ωB97M-V//r²SCAN+rVV10 predicts that ZnEt2 adsorbed on β-Si3N4(0001) with 6.0 Cl and 6.0 NH per nm² (coverage 0.67 per nm², intact) (remark: not checked against measurements; at best metastable, as a reacted form is lower in r2SCAN+rVV10) has an electronic adsorption energy ΔE_ads, exothermic negative of -0.47 eV.
ωB97M-V//r²SCAN+rVV10 predicts that C2H6 adsorbed on bare In0.5Ga0.5As(110) (coverage 0.69 per nm², intact) (remark: the same calculation in r2SCAN+rVV10 missed its lab check; the alloy is an ordered stand-in) has an electronic adsorption energy ΔE_ads, exothermic negative of -0.34 eV.
optB88-vdW//rev-vdW-DF2 gives O2 on EtCp-precovered Ru(10-15) (1.8 EtCp/nm²) (lateral cell area: 1.69 nm²) (remark: the same calculation in rev-vdW-DF2 missed its lab check on clean surfaces; an adsorbed state may be short-lived; it may split as it lands) an adsorbate binding energy (negative = attractive) of -2.30 eV.
r²SCAN+rVV10//rev-vdW-DF2 gives Si3H8 adsorbed on Ni/Si-terminated NiSi(111) precovered with 1.3 iPr-amd per nm² (1.54 nm² cell, iPr-amd: N,N'-diisopropylacetamidinate) (remark: the same calculation in rev-vdW-DF2 missed its lab check on clean surfaces; an adsorbed state may be short-lived; only a state on top of the layer, and a chemisorbed one may have been missed; it may split as it lands) an adsorbate binding energy (negative = attractive) of -0.50 eV.
HSE06-D3//r²SCAN+rVV10 predicts that SiH2Cl2 adsorbed on InP(100)-(2×2), ending in P dimers with one H each (coverage 0.72 per nm², intact) (remark: not checked against measurements; at best metastable, as a reacted form is lower in r2SCAN+rVV10) has an electronic adsorption energy ΔE_ads, exothermic negative of -0.65 eV.
RPBE-D3//r²SCAN+rVV10 predicts that SiMe3Cl adsorbed on fluorinated monoclinic ZrO2(001), with 7.5 bridging F per nm² (non-dissociative adsorption, θ = 0.93 nm⁻²) (remark: not checked against measurements; at best metastable, as a reacted form is lower in r2SCAN+rVV10) has an electronic adsorption energy ΔE_ads, exothermic negative of -0.63 eV.
optB88-vdW//rev-vdW-DF2 predicts that NiCl2 adsorbed on Al/Ni-terminated NiAl(110) precovered with 3.2 CH3CH(CH2)CH3 per nm² (0.94 nm² cell) (remark: the same calculation in rev-vdW-DF2 missed its lab check on clean surfaces; it may split as it lands) has an adsorbate binding energy (negative = attractive) of -3.17 eV and a change in adsorption energy relative to the clean surface (positive = weaker binding) of -0.08 eV.
r²SCAN+rVV10//rev-vdW-DF2 gives CH3 adsorbed on Al-terminated RuAl(100) precovered with 2.5 (EtCp) per nm² (1.61 nm² cell) (remark: the same calculation in rev-vdW-DF2 missed its lab check on clean surfaces; the layer rearranges into a higher form than its reference, and a lower one may exist; the search may have missed a lower arrangement of the layer) an adsorbate binding energy (negative = attractive) of -1.70 eV.
rev-vdW-DF2 gives CH3 on Cl-precovered (7.2 Cl/nm²) Ru/Si-terminated CsCl-type RuSi(110) (lateral cell area: 0.97 nm²) (remark: this method missed its lab check on clean surfaces; the surface itself rearranges; the layer rearranges into a higher form than its reference, and a lower one may exist) an adsorbate binding energy (negative = attractive) of -1.78 eV and a change in adsorption energy relative to the clean surface (positive = weaker binding) of 0.05 eV.
rev-vdW-DF2 gives adsorbed SiHCl3 on Si-terminated Mo3Si(110) carrying 17.7 pre-adsorbed Mo per nm² (lateral cell area: 1.35 nm²) (remark: this method missed its lab check on clean surfaces; an adsorbed state may be short-lived; it may split as it lands) an adsorbate binding energy (negative = attractive) of -1.23 eV and a change in adsorption energy relative to the clean surface (positive = weaker binding) of -0.74 eV.
rev-vdW-DF2 gives (CH3)2NNH2 adsorbed on Rh(111) with a precoverage of 3.0 CH2CHCH2 nm⁻² (lateral cell area: 1.01 nm²) (remark: this method missed its lab check on clean surfaces) an adsorbate binding energy (negative = attractive) of -0.94 eV and a change in adsorption energy relative to the clean surface (positive = weaker binding) of 0.76 eV.
RPBE//rev-vdW-DF2 predicts that TiBr4* on Si-terminated C54-TiSi2(111) precovered by H* at 17.6 nm⁻² (lateral cell area: 1.36 nm²) (remark: the same calculation in rev-vdW-DF2 missed its lab check on clean surfaces; the surface itself rearranges; an adsorbed state may be short-lived; the layer has a lower arrangement that the search missed; the search may have missed a lower arrangement of the layer; may include a further rebuilding of the surface) has an adsorbate binding energy (negative = attractive) of 0.45 eV.
r²SCAN+rVV10 predicts that MeOH adsorbed on Ge(100)-(2×1), with one SH and one H on each dimer, and every SH on the same side of the row (coverage 0.78 per nm², intact) (remark: not checked against measurements) has an electronic adsorption energy ΔE_ads, exothermic negative of -0.54 eV.
optB88-vdW//rev-vdW-DF2 gives H2O on the mixed hafnium/nitrogen-terminated HfN (100) surface (remark: the same calculation in rev-vdW-DF2 missed its lab check) an adsorbate binding energy (negative = attractive) of -0.82 eV.
rev-vdW-DF2 predicts that Cl/WSi2(112) (tetragonal, Si termination, N precoverage 7.2 nm⁻²) (lateral cell area: 1.24 nm²) (remark: this method missed its lab check on clean surfaces; the surface itself rearranges) has an adsorbate binding energy (negative = attractive) of -3.83 eV and a change in adsorption energy relative to the clean surface (positive = weaker binding) of -0.01 eV.
optB88-vdW//rev-vdW-DF2 gives IrCl3 on Si-terminated IrSi(011) (cell axes b < a < c) pre-covered with 7.6 Cl/nm² (lateral cell area: 1.57 nm²) (remark: the same calculation in rev-vdW-DF2 missed its lab check on clean surfaces; the layer rearranges into a higher form than its reference, and a lower one may exist; an adsorbed state may be short-lived) an adsorbate binding energy (negative = attractive) of -2.68 eV.
optB88-vdW//rev-vdW-DF2 gives Co(tmeda)Cl2 adsorbed on Si-terminated CoSi2(111) precovered with 2.7 N(CH3)2 per nm² (1.49 nm² cell, tmeda: tetramethylethylenediamine) (remark: the same calculation in rev-vdW-DF2 missed its lab check on clean surfaces; a bond is so stretched that an adsorbate may be little more than its pieces; includes a transfer of charge that depends on the cell, and is probably overstated) an adsorbate binding energy (negative = attractive) of -1.96 eV.
RPBE//rev-vdW-DF2 gives TiBr4 adsorbed on Al-terminated Al3Ti(110) precovered with 17.1 H per nm² (1.4 nm² cell) (remark: the same calculation in rev-vdW-DF2 missed its lab check on clean surfaces; the search may have missed a lower arrangement of the layer) an adsorbate binding energy (negative = attractive) of -0.24 eV.
rev-vdW-DF2 predicts that adsorbed CH3 on the Si-terminated tetragonal-phase MoSi2(112) slab with a preadsorbed C6H6 coverage of 1.8 nm⁻² (lateral cell area: 1.65 nm²) (remark: this method missed its lab check on clean surfaces; an adsorbed state may be short-lived) has an adsorbate binding energy (negative = attractive) of -2.58 eV.
optB88-vdW//rev-vdW-DF2 predicts that Mo((CH3)3CN)2(N(CH3)2)2 adsorbed on Mo(321) precovered with 5.4 CH3 per nm² (lateral cell area: 1.67 nm²) (remark: the same calculation in rev-vdW-DF2 missed its lab check on clean surfaces; the layer rearranges into a higher form than its reference, and a lower one may exist; an adsorbed state may be short-lived; the search may have missed a lower arrangement of the layer) has an adsorbate binding energy (negative = attractive) of -1.78 eV and a change in adsorption energy relative to the clean surface (positive = weaker binding) of 2.90 eV.
r²SCAN+rVV10 gives Hf(NMe2)4 adsorbed on GaAs(110), with one OH on each top Ga and one H on each top As (non-dissociative adsorption, θ = 0.74 nm⁻²) (remark: not checked against measurements; the surface is metastable, as it has a lower form; at best metastable, as a reacted form is lower in r2SCAN+rVV10; a bond of the surface opens) an electronic adsorption energy ΔE_ads, exothermic negative of -1.89 eV.
ωB97M-V//r²SCAN+rVV10 gives COS on Si(111) whose top Si atoms each carry one H (non-dissociative adsorption, θ = 0.87 nm⁻²) (remark: not checked against measurements) an electronic adsorption energy ΔE_ads, exothermic negative of -0.20 eV.
r²SCAN+rVV10 gives EtSH adsorbed on GaN(0001), with three F for every four top Ga atoms (coverage 0.95 per nm², intact) (remark: not checked against measurements; the slab has an unscreened polarization field; a bond of the surface opens) an electronic adsorption energy ΔE_ads, exothermic negative of -1.91 eV.
optB88-vdW//rev-vdW-DF2 gives adsorbed H2O on Si-terminated NbSi2(10-12) carrying 13.7 pre-adsorbed O per nm² (lateral cell area: 1.53 nm²) (remark: the same calculation in rev-vdW-DF2 missed its lab check on clean surfaces; the surface itself rearranges; the layer rearranges into a lower form than its reference; the layer has a lower arrangement that the search missed; may include a further rebuilding of the surface) an adsorbate binding energy (negative = attractive) of -1.10 eV and a change in adsorption energy relative to the clean surface (positive = weaker binding) of -0.63 eV.